Relaxed structures from a DFT study of a vacancy of Si next to interstitial H in SiO2 (P3221)

They can include metastable forms and reference structures, such as a clean host or a free molecule. Learned potentials proposed many of the starting structures, and made any amorphous part.

A periodic cell (HO96Si47, charge +1, net moment 2 μB), relaxed in HSE06:
144
Lattice="-12.4556 4.3147 0 -2.4911 -12.9442 0 7.4733 4.3147 10.9336" pbc="T T T"
Si -13.545 -6.327 0.018
Si -8.523 2.116 0.021
Si -8.765 -6.27 0.109
O -2.376 -6.636 0.314
O -12.142 2.889 0.455
O -4.723 -10.354 0.632
O -4.542 -2.003 0.605
O -7.305 -6.022 0.741
O -9.738 -2.091 0.737
O -4.9 -7.078 0.837
O -7.182 2.423 0.838
O -12.356 -5.653 0.945
O -12.306 -2.617 1.047
O -9.752 1.873 1.036
O -2.245 -11.056 1.065
O -7.134 -2.412 1.122
O -4.656 1.745 1.114
O -9.847 -6.371 1.307
O -1.911 -2.549 1.362
Si -1.337 -6.578 1.54
Si -11.125 2.4 1.629
Si -6.16 -6.587 1.716
Si -3.655 -10.755 1.766
Si -3.575 -2.25 1.84
Si -8.565 -2.132 1.833
Si -6.039 2.009 1.891
Si -11.206 -5.966 2.096
O -1.341 -5.06 2.136
O 0.514 -3.156 2.294
Si -1.007 -3.574 2.541
O -1.655 0.851 2.525
O -6.719 -7.806 2.59
O -3.836 -3.644 2.564
O -8.558 -0.733 2.63
O -1.738 -7.597 2.705
O -5.729 -5.41 2.723
O -6.4 0.671 2.706
O -10.858 3.585 2.657
O -3.512 -9.556 2.831
O -3.486 -0.993 2.803
O -11.638 -7.308 2.898
O -8.819 -3.276 2.93
O -5.929 3.205 2.947
O -10.92 -4.742 3.195
Si -4.911 -4.345 3.574
Si -7.583 0.076 3.624
Si -2.584 0.103 3.596
Si -7.526 -8.644 3.693
Si -2.642 -8.506 3.682
Si -10.077 4.571 3.668
O -1.453 -3.162 4.01
O 0.863 -5.554 4.086
Si -9.661 -4.046 4.057
O -5.841 -3.146 4.085
O -8.441 1.234 4.33
O -3.574 1.081 4.374
O 1.229 1.082 4.433
O -3.646 -7.56 4.507
O -8.526 -7.792 4.608
O -8.815 -5.273 4.613
O -1.663 -9.269 4.714
O -1.653 -0.658 4.665
O -3.976 3.626 4.692
O -9.227 3.697 4.725
O -4.145 -5.015 4.813
O 1.43 -4.763 4.77
O -6.947 -0.878 4.757
Si -6.247 -2.208 5.328
Si -1.363 -2.12 5.271
O -9.767 -3.042 5.426
Si -8.744 2.342 5.463
Si -3.703 2.258 5.473
Si 1.235 2.311 5.468
Si -8.588 -6.521 5.577
Si -3.661 -6.355 5.577
O 0.094 -2.121 5.924
H 0.528 -7.218 6.124
O 2.712 2.515 6.084
O -2.186 -6.104 6.171
O -7.285 -3.038 6.243
O -4.956 -1.807 6.199
O -2.318 2.498 6.245
O -7.196 -6.237 6.324
O -7.405 2.662 6.303
O -2.45 -2.55 6.366
O 2.582 -2.551 6.475
O -4.892 1.847 6.476
O 0.22 1.926 6.645
O -7.264 6.209 6.664
O -4.663 -6.726 6.784
Si -8.779 -2.75 6.782
O 0.305 -6.712 6.904
Si 1.132 -2.298 7.149
Si -3.796 -2.283 7.214
Si -1.225 2.042 7.327
Si -6.271 2.066 7.285
Si 3.711 2.068 7.268
Si -1.219 -6.53 7.399
Si -6.115 -6.566 7.458
O -8.583 -1.336 7.646
O -9.207 -3.831 7.905
O -6.782 0.648 7.861
O -1.68 0.623 7.923
O -1.796 -7.905 8.024
O -4.209 -3.649 7.95
O 3.249 0.698 7.965
O 0.629 -3.488 8.11
O 1.219 -0.96 8.051
O -4.057 4.988 8.154
O -3.562 -1.146 8.327
O 3.708 3.232 8.387
O -1.186 -5.364 8.513
O -1.096 3.125 8.508
O -5.978 3.153 8.458
O -6.066 -5.381 8.566
Si -7.732 -0.371 8.691
Si 2.309 -0.176 8.941
Si 2.228 -8.656 9.043
Si -2.633 -0.039 9.035
Si -0.037 4.157 9.147
Si -4.925 -4.398 9.183
Si -0.259 -4.254 9.226
Si -5.031 4.232 9.182
O 3.682 -3.799 9.57
O 1.451 -7.449 9.746
O -3.595 1.059 9.724
O 3.25 -1.204 9.752
O -6.743 -1.128 9.757
O -5.975 5.345 9.928
O -3.844 -5.284 9.975
O 1.516 0.77 9.978
O 1.09 3.373 10
O -1.218 -3.252 10.07
O -0.901 5.072 10.131
O -5.525 -3.347 10.237
O -1.681 -0.679 10.153
O 5.531 3.504 10.23
O 0.744 -4.97 10.267
O -4.118 3.556 10.32
Si 3.636 -2.534 10.579
Si 6.395 2.332 10.842
Si 1.316 -6.328 10.899
Si -3.685 2.126 10.929
Si 1.437 2.087 10.89

A periodic cell (HO96Si47, net moment 1 μB), relaxed in HSE06:
144
Lattice="-12.4556 4.3147 0 -2.4911 -12.9442 0 7.4733 4.3147 10.9336" pbc="T T T"
Si -13.567 -6.333 0.023
Si -8.763 -6.271 0.119
Si -8.537 2.127 0.051
O -2.351 -6.588 0.402
O -12.098 2.667 0.546
O -4.72 -10.334 0.678
O -9.764 -2.015 0.732
O -4.652 -1.863 0.659
O -7.115 2.407 0.736
O -4.89 -7.062 0.842
O -7.308 -6.023 0.758
O -12.354 -5.675 0.928
O -12.283 -2.662 1.03
O -2.248 -11.046 1.093
O -7.195 -2.41 1.107
O -2.092 -2.385 1.06
O -4.629 1.71 1.125
O -9.655 1.931 1.187
O -9.853 -6.386 1.311
Si -1.282 -6.608 1.604
Si -6.15 -6.581 1.726
Si -3.537 -2.241 1.75
Si -3.661 -10.782 1.805
Si -8.602 -2.134 1.834
Si -11.1 2.313 1.757
Si -6.032 2.007 1.854
Si -11.22 -5.983 2.096
O -1.186 -5.137 2.295
O -3.852 -3.656 2.452
O -1.657 0.805 2.523
O -6.687 -7.828 2.575
O 0.758 -3.28 2.55
O -1.689 -7.71 2.693
O -8.58 -0.775 2.695
O -6.459 0.698 2.678
O -10.924 3.577 2.729
O -5.743 -5.416 2.75
O -3.502 -1.065 2.845
O -3.516 -9.609 2.902
O -11.664 -7.33 2.885
O -8.866 -3.336 2.861
O -5.943 3.223 2.896
O -10.95 -4.762 3.198
Si -0.343 -4.185 3.266
Si -4.874 -4.311 3.511
Si -2.576 0.018 3.586
Si -7.592 0.076 3.636
Si -7.523 -8.652 3.666
Si -2.624 -8.539 3.709
Si -10.091 4.56 3.696
Si -9.699 -4.02 4.048
O -5.813 -3.129 4.061
O 0.502 -5.353 4.19
O -1.26 -3.321 4.245
O -3.541 1.025 4.377
O -8.474 1.202 4.367
O -3.611 -7.526 4.474
O 1.269 1.095 4.511
O -8.504 -7.757 4.56
O -1.631 -0.744 4.644
O -8.881 -5.234 4.673
O -4 3.577 4.664
O -9.202 3.688 4.727
O -1.679 -9.276 4.784
O -4.096 -4.973 4.758
O -6.872 -0.836 4.753
O 1.03 -4.818 5.268
O -9.72 -2.914 5.334
Si -6.191 -2.186 5.303
Si -1.295 -2.14 5.361
Si -3.678 2.218 5.446
Si -3.641 -6.312 5.536
Si -8.728 2.341 5.48
Si 1.264 2.326 5.545
Si -8.598 -6.517 5.573
O 0.136 -1.975 6.05
O -2.182 -6.06 6.168
O -7.252 -2.979 6.225
O -4.896 -1.815 6.183
O -2.282 2.479 6.198
O 2.73 2.55 6.17
H 0.69 -6.375 6.292
O -7.204 -6.239 6.316
O -7.353 2.646 6.266
O -2.392 -2.535 6.466
O 2.626 -2.511 6.543
O -4.847 1.815 6.476
O -4.663 -6.687 6.724
Si -8.762 -2.675 6.709
O 0.245 1.931 6.721
O -7.259 6.146 6.656
O 0.221 -6.963 6.897
Si -3.777 -2.282 7.245
Si 1.178 -2.28 7.232
Si -1.233 2.039 7.33
Si -6.23 2.062 7.269
Si 3.75 2.065 7.32
Si -6.104 -6.576 7.431
Si -1.248 -6.545 7.402
O -8.576 -1.281 7.629
O -9.256 -3.77 7.768
O -1.687 0.614 7.916
O -6.745 0.654 7.864
O -4.218 -3.643 7.976
O 3.251 0.688 7.98
O -1.905 -7.864 8.053
O 0.668 -3.524 8.124
O -3.994 4.951 8.103
O 1.259 -1.001 8.205
O -3.588 -1.138 8.363
O -5.95 3.161 8.423
O -1.189 -5.346 8.492
O -1.183 3.139 8.502
O 3.833 3.177 8.484
O -6.059 -5.404 8.551
Si -7.72 -0.338 8.694
Si 2.351 -8.632 9.018
Si 2.349 -0.146 9.019
Si -2.636 -0.034 9.043
Si -5.023 4.268 9.143
Si -4.952 -4.406 9.191
Si -0.249 -4.27 9.234
Si -0.14 4.177 9.161
O 3.732 -3.728 9.583
O -3.576 1.094 9.707
O 1.536 -7.465 9.762
O -6.761 -1.121 9.768
O 3.327 -1.128 9.84
O -5.957 5.42 9.781
O -3.878 -5.272 10.012
O 1.536 0.818 10.012
O 0.996 3.398 9.992
O -1.195 -3.249 10.073
O 5.882 3.664 10.069
O -5.585 -3.359 10.228
O -1.69 -0.678 10.165
O -1.021 5.076 10.15
O 0.738 -5.011 10.274
O -4.163 3.58 10.321
Si 3.685 -2.485 10.627
Si 6.4 2.341 10.814
Si 1.344 -6.355 10.913
Si 1.398 2.143 10.909
Si -3.697 2.157 10.912

A periodic cell (HO96Si47, charge -1), relaxed in HSE06:
144
Lattice="-12.4556 4.3147 0 -2.4911 -12.9442 0 7.4733 4.3147 10.9336" pbc="T T T"
Si -8.696 -6.462 0.007
Si -11.119 -1.986 0.038
Si -8.76 2.283 0.12
O -12.104 -5.983 0.45
O -4.645 -10.741 0.561
O -7.218 -6.174 0.602
O -2.057 -11.881 0.735
O -2.254 -6.049 0.679
O -4.755 -1.759 0.669
O -9.689 -1.728 0.73
O -12.238 2.371 0.689
O -7.311 2.545 0.791
O -4.719 -6.861 1.055
O -7.216 -2.55 1.101
O -2.29 -2.601 1.102
O -4.752 1.85 1.144
O -9.698 -6.835 1.195
O -12.198 -2.371 1.165
O -9.763 1.638 1.211
Si -3.42 -11.215 1.512
Si -6.158 -6.598 1.73
Si -11.242 -6.437 1.658
Si -1.2 -6.496 1.815
Si -8.63 -2.257 1.82
Si -3.699 -2.241 1.79
Si -11.193 2.017 1.87
Si -6.18 2.095 1.859
O -3.113 -9.966 2.521
O -6.612 -7.962 2.459
O -11.741 -7.769 2.49
O -1.652 -7.845 2.539
O -9.107 -3.62 2.513
O -4.222 -3.563 2.533
O -1.436 0.531 2.509
O -6.626 0.727 2.584
O 0.727 -3.557 2.708
O -6.069 -5.416 2.823
O -3.511 -1.04 2.845
O -11.061 -5.327 2.874
O -8.486 -1.104 2.932
O 1.438 -1.062 2.875
O -1.139 -5.353 2.953
O -6.021 3.246 2.976
Si -2.537 -8.784 3.481
Si -7.524 -8.603 3.623
Si -5.094 -4.397 3.596
Si -10.087 -4.304 3.605
Si -2.511 -0.022 3.595
Si -10.057 4.343 3.577
Si -7.55 -0.03 3.67
Si -0.23 -4.308 3.761
O -3.379 1.194 4.199
O -3.608 -7.845 4.315
O -10.92 -3.137 4.349
O -8.388 -7.474 4.36
O -8.492 1.014 4.442
O -4.092 -5.242 4.531
O -6.004 -3.386 4.455
O -1.222 -3.298 4.529
O 1.413 0.942 4.477
O -1.613 -9.439 4.626
O -9.032 3.582 4.582
O -9.174 -5.012 4.739
O -6.605 -0.815 4.712
O -4.071 3.65 4.717
O 0.708 -5.025 4.858
O -1.846 -0.793 4.852
Si -3.702 -6.575 5.351
Si -3.649 2.25 5.389
Si -8.697 2.264 5.442
Si 1.288 -6.376 5.515
Si -8.634 -6.334 5.466
Si -6.244 -2.176 5.492
Si 1.311 2.207 5.461
Si -1.423 -2.144 5.639
O -2.277 -6.311 6.071
O 2.742 2.492 6.143
O -2.303 2.485 6.235
O -7.272 -5.98 6.255
O 2.626 -6.011 6.335
O -4.905 -1.895 6.315
O -7.342 2.509 6.274
O 2.545 -2.404 6.443
O -0.023 -1.827 6.363
O -4.828 1.728 6.354
O -4.794 -6.753 6.539
O -7.404 -2.606 6.513
O -7.225 6.058 6.532
O 0.211 -6.975 6.558
O 0.228 1.909 6.62
O -2.504 -2.645 6.751
Si -1.205 -6.634 7.237
Si -6.148 2.013 7.242
Si 3.811 1.999 7.24
Si -6.165 -6.428 7.344
Si 1.209 -2.229 7.315
Si -1.194 2.122 7.345
Si -8.707 -2.222 7.376
Si -3.883 -2.2 7.512
O 3.313 0.636 7.939
O -6.543 0.664 8.009
O -4.117 5.134 8.043
O -1.68 -7.925 8.063
O 3.23 -7.892 8.081
O 0.87 -3.61 8.067
O -1.574 0.777 8.127
O -1.038 -5.399 8.266
O -3.593 -0.844 8.299
O -5.864 3.192 8.306
O 1.398 -1.07 8.417
O 3.946 3.131 8.371
O -1.131 3.332 8.416
O 4.084 -5.425 8.479
O -6.06 -5.28 8.486
O -4.541 -3.24 8.563
Si 2.328 -8.704 9.132
Si -0.095 -4.383 9.1
Si 2.364 0.021 9.092
Si -5.042 4.329 9.083
Si -7.443 0.016 9.208
Si -2.587 0.049 9.157
Si -0.179 4.393 9.162
Si -5.444 -4.181 9.536
O 3.98 -3.131 9.712
O 1.457 1.184 9.749
O -6.087 5.338 9.786
O -1.08 5.558 9.829
O 1.281 -7.72 9.861
O -1.075 -3.37 9.88
O -3.486 1.15 9.9
O 0.875 -5.152 10.146
O -6.804 -3.427 10.249
O -1.683 -0.814 10.162
O 3.276 -0.655 10.235
O 5.759 3.532 10.236
O -4.103 3.677 10.218
O 0.716 3.662 10.29
O -4.451 -4.965 10.542
O -6.627 -0.475 10.459
H -5.78 -0.983 10.793
Si 1.314 -6.501 10.914
Si 3.816 -2.039 10.877
Si 6.257 2.163 10.921
Si 1.288 2.288 10.912

A periodic cell (HO96Si47, charge +1, net moment 2 μB), relaxed in DD-r2SCAN (41.7% exact exchange):
144
Lattice="-12.2604 4.2471 0 -2.4521 -12.7414 0 7.3562 4.2471 10.7833" pbc="T T T"
Si -13.338 -6.154 0.016
Si -8.373 2.136 0.023
Si -8.608 -6.107 0.09
O -2.293 -6.517 0.272
O -11.912 2.848 0.465
O -4.583 -10.142 0.587
O -4.436 -1.914 0.553
O -7.135 -5.888 0.671
O -9.54 -2.033 0.675
O -6.977 2.339 0.752
O -4.765 -6.94 0.902
O -12.113 -5.497 0.874
O -2.152 -10.814 1.128
O -12.069 -2.553 1.073
O -9.527 1.897 1.104
O -6.977 -2.313 1.152
O -4.489 1.758 1.19
O -9.641 -6.208 1.313
O -1.872 -2.488 1.352
Si -1.301 -6.481 1.522
Si -10.926 2.368 1.65
Si -6.069 -6.475 1.705
Si -3.587 -10.569 1.762
Si -3.525 -2.2 1.805
Si -8.422 -2.068 1.807
Si -5.914 1.959 1.878
Si -11.02 -5.823 2.05
O -1.347 -4.989 2.143
O 0.519 -3.125 2.274
O -1.648 0.813 2.433
O -6.692 -7.706 2.491
O -3.833 -3.595 2.481
Si -0.995 -3.513 2.519
O -1.726 -7.532 2.629
O -8.483 -0.694 2.617
O -6.306 0.622 2.65
O -10.729 3.535 2.692
O -11.477 -7.165 2.805
O -5.704 -5.345 2.771
O -3.46 -0.991 2.807
O -3.513 -9.431 2.883
O -8.688 -3.215 2.874
O -5.894 3.123 2.959
O -10.781 -4.627 3.164
Si -4.883 -4.233 3.535
Si -2.566 0.13 3.54
Si -7.468 -8.486 3.641
Si -7.506 0.119 3.58
Si -9.945 4.564 3.629
Si -2.645 -8.34 3.658
Si -9.54 -3.93 4.008
O -1.458 -3.064 3.957
O -5.797 -3.02 4.001
O 0.784 -5.377 4.106
O -8.33 1.319 4.227
O -3.53 1.149 4.271
O -3.625 -7.322 4.393
O 1.189 1.183 4.351
O -8.46 -7.607 4.51
O -8.71 -5.118 4.62
O -1.645 -0.588 4.629
O -6.908 -0.799 4.745
O -9.098 3.747 4.715
O -3.953 3.654 4.664
O -1.697 -9.024 4.753
O -4.11 -4.825 4.798
O 1.398 -4.614 4.752
Si -1.335 -2.04 5.212
O -9.653 -2.905 5.334
Si -6.181 -2.12 5.264
Si -3.614 2.288 5.395
Si -8.588 2.387 5.391
Si 1.228 2.352 5.432
Si -8.452 -6.385 5.521
Si -3.594 -6.17 5.503
O 0.128 -2.055 5.82
H 0.585 -7.023 6.019
O -2.107 -5.951 6.048
O 2.717 2.54 5.991
O -4.875 -1.739 6.096
O -2.198 2.512 6.091
O -7.033 -6.142 6.201
O -7.195 -2.954 6.179
O -7.222 2.668 6.173
O -2.386 -2.466 6.325
O 2.588 -2.454 6.426
O -4.74 1.853 6.443
O 0.282 1.9 6.63
O -7.11 6.13 6.645
O -4.534 -6.586 6.728
Si -8.687 -2.667 6.69
O 0.326 -6.63 6.842
Si 1.124 -2.262 7.059
Si -3.752 -2.236 7.123
Si -1.192 2.006 7.22
Si 3.66 2.046 7.189
Si -6.144 2.055 7.185
Si -1.196 -6.427 7.285
Si -5.996 -6.472 7.358
O -8.513 -1.276 7.553
O -1.722 0.597 7.737
O -6.694 0.651 7.714
O 3.135 -8.007 7.775
O -1.822 -7.795 7.842
O -4.184 -3.61 7.801
O 3.157 0.667 7.802
O 0.605 -3.478 7.954
O 1.154 -0.973 8.009
O -3.993 4.879 8.009
O -3.56 -1.146 8.274
O 3.626 3.153 8.349
O -1.185 -5.313 8.436
O -1.107 3.037 8.434
O -5.911 3.108 8.38
O -5.982 -5.33 8.491
Si -7.663 -0.306 8.565
Si 2.226 -0.126 8.833
Si 2.16 -8.489 8.945
Si -2.635 -0.007 8.899
Si -0.096 4.135 9.006
Si -4.879 -4.302 9.062
Si -0.278 -4.174 9.102
Si -4.972 4.198 9.064
O 3.567 -3.633 9.394
O -3.572 1.117 9.548
O 1.388 -7.28 9.619
O 3.16 -1.074 9.72
O -6.708 -1.024 9.661
O 1.435 0.888 9.777
O -5.898 5.338 9.753
O -3.789 -5.087 9.916
O -1.22 -3.133 9.888
O 1.028 3.463 9.929
O -0.996 5.089 9.894
O -5.506 -3.225 10.044
O -1.667 -0.581 10.022
O 5.461 3.54 10.133
O 0.707 -4.832 10.181
O -4.085 3.57 10.231
Si 3.582 -2.43 10.455
Si 1.417 2.153 10.739
Si 6.307 2.351 10.704
Si 1.319 -6.175 10.776
Si -3.619 2.14 10.777

A periodic cell (HO96Si47, net moment 1 μB), relaxed in DD-r2SCAN (41.7% exact exchange):
144
Lattice="-12.2604 4.2471 0 -2.4521 -12.7414 0 7.3562 4.2471 10.7833" pbc="T T T"
Si -13.399 -6.175 0.014
Si -8.422 2.141 0.043
Si -8.633 -6.137 0.099
O -2.278 -6.466 0.383
O -11.892 2.64 0.522
O -4.618 -10.156 0.624
O -4.545 -1.792 0.61
O -7.166 -5.917 0.692
O -9.571 -1.968 0.667
O -6.973 2.328 0.674
O -4.772 -6.934 0.915
O -12.144 -5.548 0.853
O -2.189 -10.834 1.148
O -12.053 -2.593 1.09
O -2.042 -2.359 1.09
O -7.044 -2.314 1.165
O -4.519 1.704 1.175
O -9.484 1.889 1.206
O -9.679 -6.26 1.312
Si -1.268 -6.547 1.617
Si -6.082 -6.49 1.717
Si -3.498 -2.224 1.732
Si -10.939 2.241 1.742
Si -3.629 -10.631 1.789
Si -8.48 -2.089 1.821
Si -5.951 1.94 1.835
Si -11.066 -5.876 2.044
O -1.235 -5.15 2.421
O -3.887 -3.635 2.374
O -1.688 0.735 2.419
O -6.674 -7.755 2.477
O 0.692 -3.296 2.454
O -1.7 -7.725 2.595
O -6.407 0.625 2.599
O -8.54 -0.767 2.713
O -11.538 -7.226 2.778
O -5.753 -5.369 2.8
O -8.768 -3.304 2.801
O 1.463 -0.783 2.75
O -3.558 -9.524 2.945
O -3.489 -1.105 2.87
O -5.926 3.112 2.912
O -10.838 -4.688 3.168
Si -0.356 -4.148 3.281
Si -4.883 -4.227 3.478
Si -2.581 0.022 3.536
Si -7.482 -8.521 3.614
Si -7.541 0.103 3.597
Si -9.987 4.512 3.64
Si -2.659 -8.42 3.668
Si -9.603 -3.94 3.995
O -5.804 -3.031 3.99
O 0.548 -5.195 4.246
O -1.248 -3.221 4.206
O -3.603 -7.319 4.33
O -3.524 1.07 4.271
O -8.377 1.278 4.271
O 1.187 1.156 4.394
O -8.453 -7.595 4.458
O -1.634 -0.668 4.621
O -3.995 3.582 4.643
O -8.789 -5.106 4.672
O -4.093 -4.819 4.74
O -6.835 -0.761 4.74
O -9.099 3.724 4.719
O -1.749 -9.071 4.813
O 1.348 -4.481 4.998
O -9.658 -2.827 5.246
Si -6.154 -2.113 5.245
Si -1.274 -2.055 5.315
Si -3.599 -6.168 5.444
Si -3.616 2.223 5.372
Si -8.591 2.376 5.416
Si -8.481 -6.404 5.51
Si 1.217 2.317 5.485
H 0.569 -6.591 5.918
O -2.124 -5.951 6.022
O 0.16 -1.897 5.971
O -4.842 -1.776 6.089
O -2.196 2.468 6.06
O 2.697 2.526 6.053
O -7.19 2.648 6.139
O -7.065 -6.168 6.195
O -7.213 -2.891 6.157
O -2.345 -2.449 6.428
O -4.724 1.798 6.443
O 2.622 -2.414 6.513
Si -8.721 -2.602 6.623
O -7.133 6.044 6.622
O -4.556 -6.599 6.651
O 0.269 1.856 6.681
O 0.263 -6.767 6.8
Si -3.75 -2.249 7.155
Si 1.161 -2.249 7.161
Si -6.13 2.033 7.171
Si -1.221 1.985 7.226
Si 3.667 2.016 7.224
Si -6 -6.513 7.326
Si -1.23 -6.449 7.264
O 3.069 -7.97 7.648
O -8.553 -1.235 7.55
O -6.692 0.636 7.706
O -4.193 -3.624 7.827
O -1.754 0.582 7.758
O 3.133 0.643 7.828
O -1.89 -7.785 7.853
O 0.616 -3.524 7.959
O -3.956 4.82 7.966
O 1.191 -1.042 8.205
O -3.614 -1.147 8.308
O -1.211 -5.321 8.408
O -1.18 3.049 8.414
O -5.906 3.091 8.355
O 3.71 3.098 8.404
O -5.975 -5.378 8.464
Si -7.692 -0.278 8.57
Si 2.244 -8.49 8.909
Si 2.249 -0.101 8.932
Si -2.668 -0.018 8.921
Si -4.986 4.21 9.031
Si -0.189 4.156 9.007
Si -4.928 -4.317 9.066
Si -0.29 -4.208 9.098
O 3.599 -3.541 9.409
O 1.428 -7.317 9.615
O -3.588 1.124 9.558
O -5.897 5.388 9.615
O -6.769 -1.011 9.685
O 3.228 -0.979 9.842
O 1.427 0.938 9.813
O -1.222 -3.154 9.883
O -1.108 5.124 9.866
O -3.858 -5.055 9.983
O -5.618 -3.236 9.998
O -1.705 -0.605 10.043
O 0.914 3.493 9.952
O 5.728 3.65 9.978
O 0.681 -4.888 10.175
O -4.146 3.574 10.234
Si 3.619 -2.373 10.517
Si 6.286 2.334 10.68
Si 1.307 -6.225 10.774
Si -3.649 2.157 10.776
Si 1.362 2.206 10.776

A periodic cell (HO96Si47, charge -1), relaxed in DD-r2SCAN (41.7% exact exchange):
144
Lattice="-12.2604 4.2471 0 -2.4521 -12.7414 0 7.3562 4.2471 10.7833" pbc="T T T"
Si -8.548 -6.327 0.005
Si -1.183 -2.087 0.002
Si -10.916 -1.907 0.04
Si -8.602 2.251 0.113
O -11.883 -5.921 0.406
O -4.546 -10.56 0.53
O -7.062 -6.085 0.565
O -2.166 -5.951 0.646
O -4.622 -1.73 0.628
O -2.013 -11.696 0.726
O -9.475 -1.682 0.692
O -11.998 2.354 0.652
O -7.149 2.496 0.746
O -4.599 -6.755 1.086
O -2.197 -2.563 1.143
O -7.048 -2.505 1.135
O -9.508 -6.723 1.204
O -11.947 -2.318 1.184
O -9.566 1.602 1.218
O -4.637 1.791 1.166
Si -3.363 -11.06 1.496
Si -11.059 -6.374 1.626
Si -6.052 -6.531 1.713
Si -1.153 -6.415 1.794
Si -8.478 -2.249 1.805
Si -3.626 -2.237 1.776
Si -10.999 1.958 1.844
Si -6.072 2.021 1.838
O -6.535 -7.896 2.393
O -11.554 -7.716 2.412
O -9.001 -3.615 2.428
O -4.185 -3.569 2.444
O -1.453 0.481 2.445
O -3.072 -9.852 2.534
O -1.614 -7.772 2.463
O -6.549 0.65 2.508
O 0.69 -3.557 2.618
O -6.007 -5.392 2.836
O -10.934 -5.291 2.854
O -3.487 -1.083 2.871
O 1.412 -1.104 2.893
O -1.146 -5.32 2.963
O -8.376 -1.154 2.963
O -5.949 3.134 2.98
Si -2.505 -8.643 3.439
Si -5.054 -4.328 3.546
Si -9.97 -4.247 3.543
Si -9.91 4.27 3.536
Si -7.437 -8.483 3.579
Si -7.462 -0.035 3.631
Si -2.502 -0.026 3.558
Si -0.248 -4.244 3.713
O -3.362 1.2 4.121
O -3.567 -7.672 4.213
O -10.792 -3.059 4.239
O -8.291 -7.332 4.263
O -5.961 -3.27 4.324
O -8.393 1.054 4.326
O -1.224 -3.203 4.431
O 1.369 0.987 4.357
O -4.067 -5.103 4.535
O -1.61 -9.235 4.624
O -8.907 3.586 4.594
O -9.07 -4.905 4.7
O -6.533 -0.738 4.724
O -4.037 3.622 4.7
O 0.687 -4.907 4.829
O -1.821 -0.73 4.83
Si -3.631 -6.449 5.282
Si -3.561 2.234 5.327
Si 1.285 -6.262 5.429
Si -8.486 -6.217 5.388
Si -6.123 -2.116 5.42
Si 1.319 2.198 5.391
Si -8.527 2.251 5.381
Si -1.368 -2.082 5.566
O -2.194 -6.203 5.954
O 2.767 2.446 6.016
O -7.1 -5.878 6.112
O -7.135 2.452 6.137
O -2.17 2.459 6.077
O -4.739 -1.89 6.157
O 0.061 -1.799 6.214
O -9.606 -1.696 6.187
O 2.595 -2.381 6.433
O -4.652 1.702 6.366
O 0.259 -6.859 6.505
O -4.668 -6.671 6.493
O -7.202 -2.571 6.499
O -7.049 5.964 6.497
O 0.303 1.863 6.584
O -2.385 -2.586 6.717
Si -1.172 -6.557 7.139
Si 3.773 1.94 7.149
Si -6.06 -6.357 7.237
Si 1.221 -2.225 7.223
Si -6.018 1.945 7.169
Si -1.142 2.058 7.235
Si -8.551 -2.223 7.277
Si -3.798 -2.185 7.407
O 3.238 0.581 7.799
O -1.679 -7.86 7.9
O 3.167 -7.827 7.928
O 0.831 -3.608 7.915
O -6.463 0.592 7.875
O -1.577 0.707 7.945
O -4.101 5.001 7.87
O -1.052 -5.369 8.208
O -3.583 -0.86 8.239
O 3.855 3.035 8.306
O -5.811 3.085 8.276
O -1.13 3.215 8.345
O 3.969 -5.38 8.405
O -5.996 -5.258 8.409
O -4.494 -3.237 8.396
O 1.355 -1.103 8.353
Si 2.264 -8.569 9.012
Si -0.127 -4.313 8.982
Si 2.308 0.011 8.975
Si -2.571 0.062 9.029
Si -4.995 4.264 8.966
Si -0.19 4.307 9.034
Si -7.355 -0.006 9.088
Si -5.375 -4.132 9.406
O 3.908 -3.069 9.571
O 1.416 1.184 9.6
O -6.015 5.307 9.625
O 1.241 -7.539 9.677
O -1.092 -3.259 9.695
O -3.437 1.207 9.716
O -1.077 5.483 9.663
O 0.823 -5.016 10.071
O -6.7 -3.367 10.115
O -1.667 -0.733 10.071
O 3.222 -0.618 10.126
O -4.048 3.691 10.123
O 5.633 3.524 10.153
O 0.707 3.633 10.177
O -6.536 -0.47 10.335
O -4.381 -4.874 10.417
H -5.696 -0.98 10.639
Si 3.777 -1.993 10.74
Si 1.299 -6.373 10.771
Si 1.292 2.268 10.77
